Simulation summary

Q: What does r2SCAN give for rhombohedral BiSc(BO3)2 (space group #148)?
A: The NN B–O separation is 1.38 Å, the NN Sc–O separation is 2.11 Å and the NN Bi–O separation is 2.40 Å.